MS1 run on ordered In₀.₅Ga₀.₅As (No. 26) finished: theoretical band gap = 0.15 eV [measured: In0.5Ga0.5As (alloy, F-43m): band gap = 0.75 eV]
optPBE-vdW run on ordered ScSe₀.₅Te₀.₅ (No. 160) finished: theoretical band gap = 0.00 eV